Crystal  Space group  System  Theory  Remark  Result
RuOF4(ads) → RuF4(ads) + O(ads) on Ru(0001) at a CH3 precoverage of 5.9 nm⁻²  -  cell cross-section 1.02 nm^2  harmonic transition-state theory on r2SCAN+rVV10//rev-vdW-DF2  the same calculation in rev-vdW-DF2 missed its lab check on clean surfaces' barriers; may be too fast, as any rise to the separated fragments isn't counted  log10 kf(200 °C) in s⁻¹ 11.8; log10 kf(300 °C) in s⁻¹ 12.0; log10 kf(400 °C) in s⁻¹ 12.1
Ti5Si3  P63/mcm  Cr migration by the vacancy mechanism, on Ti's site, paired with a vacancy of Ti  r2SCAN  -  local magnetic moment on Cr in the transition state 3.23 μ_B; defect relaxation volume in the saddle-point configuration 2.2 Å3; shortest Cr–Si separation in the transition-state geometry 2.31 Å; shortest Cr–Ti separation in the transition-state geometry 2.61 Å
Al2 Cu1  I4/mcm  W randomly substituted for Al, Al-site fraction 4%, overall site fraction 2.9/100, no phonons, direction-averaged  PBEsol + Kubo-Greenwood  -  ρ0 47.1 μΩ·cm; ratio of residual resistivity ρ0 to defect content 16 μΩ cm per % of sites
CO_ads → C_ads + O_ads on Mo(110) (Br precoverage = 6.2 nm⁻²)  -  cell cross-section 1.12 nm^2  harmonic transition-state theory on r2SCAN+rVV10//rev-vdW-DF2  the same calculation in rev-vdW-DF2 missed its lab check on clean surfaces' barriers; the barrier may be too high, as the path starts above the reactants' lowest state  log10 kf(200 °C) in s⁻¹ 1.3; log10 kf(300 °C) in s⁻¹ 3.2; log10 kf(400 °C) in s⁻¹ 4.5; log10 of the reverse rate coefficient in s⁻¹ per surface site at 300 °C, for unit coverages of the reacting species -10.7
P/Rh(211) (stepped surface)  -  P coverage 1.4 atoms/nm², lowest-energy site  BEEF-vdW on rescaled rev-vdW-DF2 geometries  the same calculation in rev-vdW-DF2 missed its lab check on pure metals  E_ads(P) vs. PH3(g) − 3/2 H2(g) (exothermic if < 0) -2.65 eV
GaN(10-10), with one OH on each top Ga and one H on each top N  -  etch step *NH + HI(g) → I (on 1 Ga) + *NH-H (HI splitting its H-I bond), 0.99 nm² cell  r2SCAN+rVV10  not checked against measurements  energy of reaction (infinitely separated reactants to product) 0.84 eV
clean (100) facet of TiN  -  ordered monolayer of the sulfonic acid C18H38O3S (R-SO3H → RSO3* + ½ H2, R = octadecyl)  rev-vdW-DF2  not checked against measurements; a small difference, which magnifies errors  incremental reaction energy per added molecule (3.20 → 3.74 nm⁻², negative if exothermic) -3.3 eV; incremental reaction energy per added molecule (3.74 → 4.48 nm⁻², negative if exothermic) -4.8 eV
uncoated W2N(001) in the tetragonal β-Mo2N structure type  -  ordered monolayer of the carboxylic acid C19H38O2 (R-COOH → RCOO* + ½ H2, R = octadecyl), 5.46 molecules/nm², 1 per cell  rev-vdW-DF2  this kind of calculation missed its lab check  monolayer thickness d between the uppermost atoms of the uncoated substrate and of the molecules, neglecting H 23.5 Å
first transition state in the aqueous cleavage of the Sn-N bond of SnF3-NHSn(OH)3 (a cluster model of the oxidised surface of a nitride of Sn) by HF with H3O⁺  -  3 further explicit waters, etchant at 1 mol/L, its parts already together, a path on which the metal first binds the new group; at this point: Sn-F forms and 2 H transfers  B3LYP-D4/C-PCM  -  Sn(central)–N(leaving) bond length 2.164 Å; magnitude of the imaginary vibrational frequency 58 cm^-1; Sn-F distance (forming bond) 3.392 Å; angle between the forming bond and the leaving-group bond 70 degrees
gaseous MnOCl2  -  name: dichlorooxomanganese  binary-encounter-Bethe (BEB) theory on G0W0 levels//ωB97X-D3(BJ)  not checked against measurements  total cross section for ionization by electron impact at 12 eV 0.0315 Å²; total cross section for ionization by electron impact at 15 eV 1.15 Å²; total cross section for ionization by electron impact at 20 eV 3.69 Å²; total cross section for ionization by electron impact at 30 eV 7.13 Å²; total cross section for ionization by electron impact at 50 eV 10.2 Å²; total cross section for ionization by electron impact at 70 eV 11.0 Å²
AlH2(C5H5)(ads) → AlH(C5H5)(ads) + H(ads) on RuAl(110) with mixed Al/Ru termination  -  -  RPBE//rev-vdW-DF2  an adsorbate's ring lies on the surface, and has nearly left its metal; the top lies below the separated reactants or products  forward barrier Ea,fwd, referenced to the adsorbed reactant 0.04 eV
reaction SiF2* → SiF* + F* on Si-terminated ZrSi2(021) (axes c < a < b)  -  -  harmonic transition-state theory on rev-vdW-DF2  this method missed its lab check on barriers; the barrier may be too low, as DFT didn't follow the whole path  log10 kf(200 °C) in s⁻¹ 6.3; log10 kf(300 °C) in s⁻¹ 7.4; log10 kf(400 °C) in s⁻¹ 8.2; log10 of the reverse rate coefficient in s⁻¹ per surface site at 300 °C, for unit coverages of the reacting species 5.2; log10 of the reactive sticking probability at 300 °C 0.0
Si0.75Ge0.25(001) channel strained to Si with HfO2/SiO2 as gate dielectric  -  added C atom (bonded to 1 H at 1.11 Å and 3 Si at 1.96 to 1.97 Å; 2.8 Å into the Si0.75Ge0.25 from the Si0.75Ge0.25/SiO2 interface at the channel's upper face) at C on Si's site with added H (charge 0; spin moment 1 μB; 3.1 Å into the Si0.75Ge0.25 from the Si0.75Ge0.25/SiO2 interface at the channel's upper face) in a stack  HSE06  one small model of the interface; the alloy is an ordered stand-in  q_C (IAO, ground state) -0.82 e
gas-phase ligand exchange MoCp2Cl2 + AlH3 → MoHCpCl2 + AlH2Cp  -  -  r2SCAN-D4//ωB97X-D3(BJ)  not checked against measurements; a lower saddle may exist  TS enthalpy at 298 K vs. separated reactants (triplet path, step 1 of 2) -11.9 kJ/mol
amorphous In-Ga oxide (In:Ga = 1:1)  -  O atom (bonded to 1 In and 2 Ga at 1.86 to 2.09 Å), defect-free, quenched sample 8  LAK on r2SCAN geometries  such values missed their lab check; a learned potential made the glass  ¹⁷O quadrupole coupling constant (C_Q) 5.39 MHz
transition state in the aqueous cleavage of the Si-Si bond of SiH(SiH3)2-SiH3 (a cluster model of silicon) by HF  -  no further explicit waters, etchant at 1 mol/L, direct path with no adduct; at this point: Si-F forms, Si-Si breaks and H transfer  B3LYP-D4/C-PCM  -  interatomic distance r(Si-Si) for the bond to the departing group 2.632 Å; magnitude of the imaginary vibrational frequency 924 cm^-1; Si-F distance (forming bond) 2.499 Å; angle between the forming bond and the leaving-group bond 73 degrees
Si dangling bond (backed by one Ge, one O and one Si) with B in place of the Si near the interface of SiO2 on Si0.5Ge0.5(001) strained to Si  -  at a depth of 0.7 Å in the Si0.5Ge0.5 from interface 2  r2SCAN  one site in one model; not checked against measurements  passivation reaction energy (negative if exothermic) exchanging atoms with α-rhombohedral B and Si (Fermi level at mid-gap of Si0.5Ge0.5) -0.47 eV
MoSi2  I4/mmm  interstitial Si  PBEsol + transition-state theory with r2SCAN vibrations  the same calculation in r2SCAN missed its lab check on diffusion in compounds; a lower path may exist  log₁₀ of the defect's own diffusivity parallel to c (cm²/s, not multiplied by defect concentration) at 300 °C -23.8
hydroxyl-terminated MgO(111) (bridging OH, 13.1 nm⁻²)  -  band of the bend of OH bonded to Hf and three Mg (one mode per cell) at the reacting site after the step O-H* + Hf(NMe2)4 → O-Hf(NMe2)3* + HNMe2, supercell cross-section 0.9 nm²  rev-vdW-DF2  not checked against measurements; the product may have lower forms  absolute IR intensity A per cell (E-field perpendicular to the surface) 42 km/mol
Al1 Ni1  Pm-3m  step kink (step edge ∥ [1-11]) on the (110) surface, unreconstructed vicinal (6 5 -2) surface, kink spacing 8.3 Å, terrace width 7.7 Å, kink short by 0.5 Al atoms relative to bulk and terraces, Al atom with 8 neighbours within 2.98 Å  PBEsol  -  z − z_bulk (z along the outward normal of the vicinal surface) -0.06 Å; average bond length change relative to bulk -1.0 %
interstitial H near the interface of Al2O3 on cation-terminated In0.5Ga0.5As(001)  -  4.3 Å into the In0.5Ga0.5As from interface 1, the upper cation-terminated (001) face of In0.5Ga0.5As against Al2O3, bonded to 1 As at charge +1, bonded to 1 Ga at charge -1  TASK  one site in one model; shallow levels aren't counted; its depth differs with its charge  energetically favoured charge state with EF at the top of the In0.5Ga0.5As valence band 1 e; stable charge state for the Fermi level at the In0.5Ga0.5As conduction band minimum -1 e
PtSi  Pnma  MnP-type structure, axes b < a < c, in tension along [100], other stresses relaxed  r2SCAN  in r2SCAN the structure is unstable, or nearly so, even before it's strained  σ_true at 12.5% tensile strain 9.85 GPa; σ_true at 13.8% tensile strain 9.49 GPa; σ_true at 15% tensile strain 9.21 GPa
β-ZrF4(100) with one added ZrF4 unit  -  added Zr atom (originally bonded to 6 F) carrying 1 acnac (the surface has 1 F fewer; acnac = 4-iminopent-2-en-2-olate), 1.54 nm^2 surface supercell  r2SCAN+rVV10  -  Bader charge of the Zr atom 2.79 e; total ligand charge by Bader partitioning -0.46 e; outward shift of the Zr atom 0.14 Å; shortest Zr–surface bond length 2.11 Å; residual coordination number of the Zr atom to the surface 4
clean InP(110)  -  reaction H2Se(g) → SeH* + H* (dissociative adsorption; SeH goes to the In atom and H to the P atom) at two bonded surface atoms (bare In and bare P), 1.47 nm² cell  r2SCAN+rVV10  -  ZPE contribution to the surface reaction barrier Ea, referenced to the adsorbed reactant -0.07 eV; ZPE(TS) − ZPE(separated reactants) -0.03 eV; change in the pre-reaction adsorption energy on including ZPE 0.04 eV; ZPE correction to the reaction energy, separated reactants → product 0.07 eV
adsorbate-free (100) surface of Si0.5Ge0.5 with p(2×2)-ordered tilted dimers  -  Cl atom (bonded to Al, and to Si of the surface) of intact adsorbed AlCl3, adsorbate coverage of 0.82 per nm²  HSE06 ΔSCF on r2SCAN+rVV10 geometries  its lab check passed, but had no case like this; one random arrangement of the alloy  binding energy Eb of the chlorine 2p3/2 level with respect to the vacuum level of the surface without adsorbates (calibrated to one measured line) 204.57 eV
gas-phase dissociative ionization e⁻ + VH(NHMe)3 → VH(NHMe)2 + NHMe⁺ (rearranged) + 2 e⁻  -  -  ωB97M-V//ωB97X-D3(BJ)  not checked against measurements; unsure, as CCSD(T) disagrees  reaction threshold energy from thermochemistry at 0 K 8.94 eV
H2O2 + F⁻ (aq) oxidation of the Si–C bond of the SiC or SiCO cluster model Si(OH)F2–CH2SiH3  -  nonconcerted oxidation, 3 additional explicit H₂O, 1 M preformed etchant complex  ωB97M-V/SMD//B3LYP-D4  this method missed its lab check; probably too high, as this functional overestimates saddles with a long O-O bond  electronic energy of the third transition state relative to the separated reactants (C-O forms, Si-C breaks, O-O breaks and H transfer) 61.0 kJ/mol
a-InGaZnO (In:Ga:Zn = 1:1:2)  -  In atom (with a share of the trapped electrons; neighbours O at 2.14, 2.24, 2.25 and 2.50 Å; nearest metal Zn at 2.92 Å; 3.23 Å from the defect) at interstitial H (charge -1; as a hydroxyl; nearest metals Zn at 2.4 Å, Zn at 2.5 Å, Zn at 2.5 Å, Ga at 2.5 Å and Zn at 2.9 Å)  HSE06 on r2SCAN geometries  such values missed their lab check, which had only other elements; a learned potential made the glass; it may ionize in a larger cell; metals trap two of the electrons, and in HSE06 such forms are almost never as stable as charge +1  ¹¹⁵In C_Q -302 MHz; quadrupolar asymmetry parameter ηQ 0.29
zinc-blende BN  -  pair made of a substitutional C impurity at the B site and a substitutional C impurity at the B site (C_B–C_B), charge 0, atom: N with 2 C at 1.47 Å and 2 B at 1.59 Å, 1.5 Å from the defect  PBEsol ΔSCF on r2SCAN geometries  such values missed their lab check  N 1s core-level binding energy shift from the defect-free crystal 1.67 eV
monoclinic HfO2(010) between W(110) electrodes with 5.6 more O per nm²  -  interstitial O (1.3 Å outside the electrode's outer plane; nearest its centre are O at 0.0 Å, W at 2.1 Å and W at 2.1 Å) in a stack  PBEsol on r2SCAN geometries  atoms' shifts narrowly missed their lab check; one small model of the interface  defect-induced initial-state W 4f binding-energy shift averaged over 2 atoms 2.1 Å from the defect center 0.28 eV; W 4f ΔBE due to the defect (initial state, single atom, r = 2.2 Å from the defect centre) 0.35 eV; Hf 4f ΔBE due to the defect (initial state, single atom, r = 2.3 Å from the defect centre) 0.47 eV; O 1s ΔBE due to the defect (initial state, single atom, r = 2.4 Å from the defect centre) -0.22 eV; O 1s ΔBE due to the defect (initial state, single atom, r = 2.5 Å from the defect centre) -0.01 eV; O 1s ΔBE due to the defect (initial state, single atom, r = 2.6 Å from the defect centre) 0.32 eV
3C-SiC  F-43m  substitutional Re impurity at the Si site (Re_Si), q = +1, S = 2/2, without phonon–carrier scattering, n_def = 1×10²⁰ cm⁻³  r2SCAN + T-matrix and Boltzmann transport  this method missed its lab check on dopants that give free carriers; the defect's scattering is probably a little low; leaves out scattering by the defect's spin or reorientation  lattice thermal conductivity κL at 300 K for a boundary mean free path of 20 nm 30.2 W/(m K); lattice thermal conductivity κL at 300 K for a boundary mean free path of 100 nm 65.2 W/(m K); lattice thermal conductivity κL at 300 K for a boundary mean free path of 1000 nm 98.7 W/(m K)
β-Si3N4(10-10) terminated with 4.5 NH2 and 4.5 NH per nm², at an adsorbed HF coverage of 3.0 per nm²  -  1.32 nm^2 surface supercell  r2SCAN+rVV10  -  average Bader charge, before surface modification, on surface Si atoms that receive 1 added F 3.21 e; average Bader charge on surface Si atoms with 1 added F, after surface modification 3.26 e; starting mean length of the surviving Si–N back bonds at surface Si to which 1 added F will be bonded 1.733 Å; avg. Si-N back bond length, modified surface, intact bonds, surface Si with 1 added F 1.710 Å